DFT results

SiF3N(CH3)2 adsorbed on Si/Ti-terminated Ti5Si3(0001) / r2SCAN+rVV10//rev-vdW-DF2 (remark: the same calculation in rev-vdW-DF2 missed its lab check on binding energies; run without spin, with rev-vdW-DF2's change with spin added; the program warned about an electronic state) / harmonic free energy of adsorption at 10 Pa (200 °C) -0.81 eV / harmonic free energy of adsorption at 10 Pa (300 °C) -0.51 eV / harmonic free energy of adsorption at 10 Pa (400 °C) -0.22 eV
tungsten substituted for silicon at the Σ11 (113)[1-10] symmetrical tilt grain boundary in fluorite-structured NiSi2, substituting for Si on the boundary plane, one solute atom per 0.72 nm² / r²SCAN (remark: not checked against measurements) / segregation energy from its most stable form, off the lattice sites beside an empty Si site, in bulk NiSi2 (negative if bound) -0.75 eV
vacant N site near the junction of Si3N4 with the (111) surface of Si, 1.2 Å from interface 1 in a-Si3N4, coordinated by 3 Si / r²SCAN (remark: one site in one model; one charge is only metastable; the same calculation in HSE06 missed its lab check) / transition level above valence band of Si (0/-1) -0.08 eV
reaction Ru(EtCp)(dmpd)* → Ru(CH3C(CH)CHC(CH2)CH3)(EtCp)* + H* on Ru(10-15) precovered with 5.9 CO per nm², 1.69 nm² cell, dmpd: 2,4-dimethylpentadienyl / harmonic transition-state theory on r2SCAN+rVV10//rev-vdW-DF2 (remark: the same calculation in rev-vdW-DF2 missed its lab check on clean surfaces' barriers; the barrier may be too high, as the path starts above the reactants' lowest state; may be too fast, as any rise to the separated fragments isn't counted) / log10 of the forward rate constant in s⁻¹ (200 °C) 9.3 / log10 of the forward rate constant in s⁻¹ (300 °C) 10.3 / log10 of the forward rate constant in s⁻¹ (400 °C) 10.9
orthorhombic-phase (100) Hf0.5Zr0.5O2 on top of a-SiO2, O atom (bonded to 1 Si at 1.63 Å, 1 Zr at 2.15 Å and 1 Hf at 2.24 Å; 2.8 Å from the defect's centre; at the interface) at an O vacancy (charge -2; 0.4 Å into the orthorhombic Hf0.5Zr0.5O2 from the interface) in a stack / PBEsol ΔSCF on HSE06 geometries (remark: atoms' shifts narrowly missed their lab check; one small model of the interface; the alloy is an ordered stand-in) / core-level O 1s binding-energy shift (relative to the mean line inside the orthorhombic Hf0.5Zr0.5O2 without the defect) -0.06 eV / initial-state part of the O 1s shift (relative to the mean line inside the orthorhombic Hf0.5Zr0.5O2 without the defect) -0.57 eV / final-state (screening) part of the O 1s shift (relative to the mean line inside the orthorhombic Hf0.5Zr0.5O2 without the defect) 0.51 eV
bare monoclinic HfO2(-111), reaction Sn(NMe2)4 → Sn(NMe2)3* + NMe2* (dissociative adsorption), 1.31 nm² cell / r2SCAN+rVV10 (remark: this method missed its lab check on barriers; a higher saddle may lie on the way; a lower path may exist; crowded by its periodic images; the saddle covers only a later part of the step; the saddle covers only part of the step) / reverse barrier 0.07 eV
gaseous MnCp(CO)(NCMe), name: (acetonitrile)(carbonyl)(cyclopentadienyl)manganese / B2GP-PLYP-D3(BJ)//ωB97X-D3(BJ) (remark: not checked against measurements; a ground state's spin is unsure; spin-contaminated) / vertical ionization energy 5.50 eV / adiabatic ionization energy 4.90 eV / anion vertical detachment energy (the anion is rearranged) 1.34 eV
OH⁻ etching of the Si–As bond of SiF3–AsH2 in water, a cluster representation of arsenic-doped silicon, explicit solvation by 3 further H2O, 1 mol dm⁻³ etchant, by an associative mechanism / r2SCAN-D4/SMD//B3LYP-D4 (remark: this method missed its lab check; the change with temperature is unreliable) / log10 of the Eyring rate per bond in s⁻¹ (80 °C, 1 mol/L of etchant) 5.6
a-In–Ga–Zn–O with cation ratio In:Ga:Zn = 2:3:1, In atom (bonded to 6 O at 2.08 to 2.41 Å) (the higher in coupling of 2 such), defect-free quenched configuration #5 / r2SCAN with semicore states (remark: such values missed their lab check, which had only other elements; a learned potential made the glass) / quadrupole coupling C_Q of ¹¹⁵In 422 MHz
quartz (O2Si) in #154, O self-interstitial neighboring substitutional Zr on the Si site, charge +1, spin 1/2, about C1 symmetry, nucleus: Si with 4 O at 1.59 to 1.71 Å, 2.52 Å from the atom with the most spin / r2SCAN on HSE06 geometries (remark: the isotropic part lacks core polarization) / isotropic ²⁹Si hyperfine coupling a 10.2 MHz / axial ²⁹Si hyperfine coupling b (A∥ = a + 2b) -1.46 MHz
amorphous gallium zinc oxide with an atomic Ga:Zn ratio of 1:2, O atom (of a hydroxyl; neighbours Zn at 1.97 Å (which has 4 O), Zn at 2.07 Å (4 O), Zn at 2.08 Å (4 O); H at 0.973 Å; 0.97 Å from the defect) at interstitial H (charge +1; as a hydroxyl; nearest metals Zn at 2.5 Å, Zn at 2.5 Å, Zn at 2.5 Å, Zn at 2.8 Å and Zn at 2.8 Å) / r²SCAN (remark: such values missed their lab check; a learned potential made the glass) / quadrupole coupling C_Q of ¹⁷O -5.70 MHz / field-gradient asymmetry η 0.30
Cu on Ga's site near the interface of amorphous Al2O3 on amorphous InGa3Zn2O8, 0.4 Å into the amorphous InGa3Zn2O8 from interface 1, at a site bonded to 4 O / r²SCAN (remark: one site in one model; includes a wider rearrangement of the stack) / effective correlation energy U (charge 0) 1.80 eV
cleavage of AlCl4* into AlCl3* and Cl* on Al/Cu-terminated η2-CuAl(001) (setting with b shortest and a longest) / RPBE//rev-vdW-DF2 (remark: this method puts whole depositions too far uphill) / reaction energy (each species adsorbed separately) -0.59 eV
dissociation of adsorbed HCHO into adsorbed CH2 and O on PF3-precovered Ir(111) (2.9 PF3 per nm²), A = 1.03 nm² / harmonic transition-state theory on rev-vdW-DF2 (remark: this method missed its lab check on clean surfaces' barriers; an adsorbed state may be short-lived) / log10 of the backward rate constant in s⁻¹ (300 °C, per site at unit coverages) 3.0
gas-phase dissociation Mo(vtms)(CO)4 → Mo(CO)4 + SiMe3(vinyl), vtms: vinyltrimethylsilane / B2GP-PLYP-D3(BJ)//ωB97X-D3(BJ) (remark: not checked against measurements; a structure keeps a stray imaginary mode) / bond dissociation energy at 0 K 1.80 eV
InGaZnO4 (R3m) with V on 11.1% of the Zn sites (1.4×10²¹ cm⁻³), crystal with Ga and Zn in separate layers, periodic array of neutral dopants, at the undoped r2SCAN lattice, no spin-orbit coupling / r²SCAN (remark: not checked against measurements) / shift on doping of the lowest level into which the valence band edge splits (majority spin) -0.187 eV / spectral weight of the lowest level into which the valence band edge splits (majority spin) 69 % / shift on doping of the second-lowest level into which the valence band edge splits (majority spin) 4.058 eV / spectral weight of the second-lowest level into which the valence band edge splits (majority spin) 14 %